First-principles data

[PBEsol with a finer k-mesh on r2SCAN+rVV10 geometries] (001)-oriented SrRuO₃/P4mm-PbTiO₃/SrRuO₃ heterostructure with RuO₂-terminated electrodes under short-circuit boundary conditions, 17 cation planes thick, ending in PbO, cubic perovskite SrRuO3 strained to fit the film, abrupt single-domain model, with La in place of all the outermost cations at its top interface, polarized away from the top interface, reached by spontaneous reversal from the opposite polarity (remark: the same calculation in HSE06 missed its lab check; sensitive to spin; carriers spilled into the film in r2SCAN+rVV10, so barriers and fields reflect a pinned band edge, not the interface): electron barrier (interface that the polarization points away from) = 0.52 eV, electron barrier (interface that the polarization points toward) = -0.06 eV, hole barrier (interface that the polarization points away from) = 1.14 eV, hole barrier (interface that the polarization points toward) = 1.72 eV
[PBEsol with a finer k-mesh on r2SCAN+rVV10 geometries] (0001)-oriented wurtzite Zn₀.₆₇Mg₀.₃₃O between shorted (111)-oriented rhodium electrodes, 8 cation planes thick, ordered alloy with zigzag chains of the rarer cation, fcc Rh strained to fit the film, abrupt single-domain model (remark: the same calculation in HSE06 missed its lab check; a band edge is near the Fermi level in r2SCAN+rVV10, so carriers may spill into the film): electron barrier (interface that the polarization points away from) = -0.04 eV, electron barrier (interface that the polarization points toward) = 0.52 eV, hole barrier (interface that the polarization points away from) = 1.65 eV, hole barrier (interface that the polarization points toward) = 1.10 eV
[LDA on r2SCAN+rVV10 geometries] polar Pca2_1 Hf₀.₅Zr₀.₅O₂(001) slab between the (110) faces of two molybdenum electrodes shorted together, 8 cation planes thick, ordered alloy, bcc Mo strained to fit the film, abrupt single-domain model, polarization counted from cubic fluorite, with Sc in place of all the outermost cations and 1/2 O removed for each outermost cation at its top interface, polarized away from the top interface (remark: the same calculation in HSE06 missed its lab check): electron barrier (interface that the polarization points away from) = 2.17 eV, electron barrier (interface that the polarization points toward) = 1.21 eV, hole barrier (interface that the polarization points away from) = 1.79 eV, hole barrier (interface that the polarization points toward) = 2.75 eV
[RPBE on r2SCAN+rVV10 geometries] orthorhombic (Pca2_1) Hf₀.₅Zr₀.₅O₂(001) ferroelectric capacitor with Ti-terminated TiN(111) electrodes at zero bias, 8 cation planes thick, ordered alloy, rock-salt TiN strained to fit the film, abrupt single-domain model, polarization counted from cubic fluorite, with Hf in place of all the outermost cations at its top interface, polarized away from the top interface (remark: the same calculation in HSE06 missed its lab check; the film became distorted at an interface): electron barrier (interface that the polarization points away from) = 0.72 eV, electron barrier (interface that the polarization points toward) = 0.33 eV, hole barrier (interface that the polarization points away from) = 3.41 eV, hole barrier (interface that the polarization points toward) = 3.80 eV
[r2SCAN+rVV10] short-circuited Pt/o-Hf₀.₅Zr₀.₅O₂/Pt heterostructure (polar Pca2_1 phase, all layers (111)-oriented), 6 cation planes thick, ordered alloy, fcc Pt strained to fit the film, abrupt single-domain model, polarization counted from cubic fluorite, with Al in place of all the outermost cations and 1/2 O removed for each outermost cation at its top interface, polarized away from the top interface (remark: the same calculation in HSE06 missed its lab check; an electrode reconstructed): electron barrier (interface that the polarization points away from) = 2.41 eV, electron barrier (interface that the polarization points toward) = 2.32 eV, hole barrier (interface that the polarization points away from) = 2.13 eV, hole barrier (interface that the polarization points toward) = 2.21 eV
[LDA on r2SCAN+rVV10 geometries] Re(0001)/w-Ga₀.₆₇Sc₀.₃₃N(0001)/Re(0001) junction in short circuit, 8 cation planes thick, ordered alloy with zigzag chains of the rarer cation, hcp Re strained to fit the film, single domain (remark: the same calculation in HSE06 missed its lab check; an interface reacted): electron barrier (interface that the polarization points away from) = 1.37 eV, electron barrier (interface that the polarization points toward) = 1.49 eV, hole barrier (interface that the polarization points away from) = 1.68 eV, hole barrier (interface that the polarization points toward) = 1.56 eV
[TASK on r2SCAN+rVV10 geometries] a shorted capacitor of wurtzite Al0.67Sc0.33N (0001) between Mo(110) electrodes, 8 cation planes thick, ordered alloy with zigzag chains of the rarer cation, bcc Mo strained to fit the film, abrupt single-domain model, with W in place of the metal of the electrode's first plane at its top interface, polarized toward the top interface (remark: the same calculation in HSE06 missed its lab check): electron barrier (interface that the polarization points away from) = 1.43 eV, electron barrier (interface that the polarization points toward) = 1.87 eV, hole barrier (interface that the polarization points away from) = 2.57 eV, hole barrier (interface that the polarization points toward) = 2.12 eV
[LDA on r2SCAN+rVV10 geometries] shorted thin-film capacitor of wurtzite-structured Al₀.₆₇Sc₀.₃₃N(0001) with Ti-terminated TiN(111) as top and bottom electrodes, 8 cation planes thick, ordered alloy with zigzag chains of the rarer cation, rock-salt TiN strained to fit the film, single domain, with 1/3 F added for each outermost cation at its top interface, polarized toward the top interface (remark: the same calculation in HSE06 missed its lab check; the electrode is strained by up to 5.6%): electron barrier (interface that the polarization points away from) = 0.39 eV, electron barrier (interface that the polarization points toward) = 0.96 eV, hole barrier (interface that the polarization points away from) = 2.38 eV, hole barrier (interface that the polarization points toward) = 1.82 eV
[r2SCAN+rVV10] a shorted capacitor of wurtzite ZnO (0001) between Ni(111) electrodes, 8 cation planes thick, fcc Ni strained to fit the film, abrupt single-domain model (remark: the same calculation in HSE06 missed its lab check; a band edge is near the Fermi level in r2SCAN+rVV10, so carriers may spill into the film): electron barrier (interface that the polarization points away from) = -0.52 eV, electron barrier (interface that the polarization points toward) = 0.33 eV, hole barrier (interface that the polarization points away from) = 1.71 eV, hole barrier (interface that the polarization points toward) = 0.86 eV
[PBEsol with a finer k-mesh on r2SCAN+rVV10 geometries] (001)-oriented ferroelectric PbZr₀.₅Ti₀.₅O₃ film (P4mm) sandwiched between short-circuited TiC(001) electrodes, 17 cation planes thick, ending in PbO, ordered alloy, rock-salt TiC strained to fit the film, abrupt single-domain model (remark: the same calculation in HSE06 missed its lab check; the electrode is strained by up to 7.7%; a band edge is near the Fermi level in r2SCAN+rVV10, so carriers may spill into the film): electron barrier (interface that the polarization points away from) = 1.34 eV, electron barrier (interface that the polarization points toward) = 0.02 eV, hole barrier (interface that the polarization points away from) = 1.08 eV, hole barrier (interface that the polarization points toward) = 2.40 eV
[HSE06 band edges on the r2SCAN+rVV10 line-up] a shorted capacitor of polar (Pca21) HfO2 (001) between Ti-ended TiN(111) electrodes, 8 cation planes thick, rock-salt TiN strained to fit the film, abrupt single-domain model, polarization counted from cubic fluorite, with 1 O added for each outermost cation at its top interface, polarized toward the top interface (remark: this method missed its lab check): electron barrier (interface that the polarization points away from) = 1.53 eV, electron barrier (interface that the polarization points toward) = 1.24 eV, hole barrier (interface that the polarization points away from) = 4.60 eV, hole barrier (interface that the polarization points toward) = 4.89 eV
[PBEsol on r2SCAN+rVV10 geometries] orthorhombic (Pca2_1) Hf₀.₅Zr₀.₅O₂(001) ferroelectric capacitor with O-terminated IrO₂(100) electrodes at zero bias, 8 cation planes thick, ordered alloy, rutile IrO2 strained to fit the film, abrupt single-domain model, polarization counted from cubic fluorite, with 1/2 O removed for each outermost cation at its top interface, polarized away from the top interface (remark: the same calculation in HSE06 missed its lab check): electron barrier (interface that the polarization points away from) = 2.01 eV, electron barrier (interface that the polarization points toward) = 1.10 eV, hole barrier (interface that the polarization points away from) = 2.00 eV, hole barrier (interface that the polarization points toward) = 2.92 eV